Ba2TaSnO6 (#225)
functional: r2SCAN meta-GGA
remark: doubtful: the cell and its end members may not have kept one structure
mixing energy relative to BaSnO3 and BaTaO3 in the Pm-3m structure: 20.09 meV/atom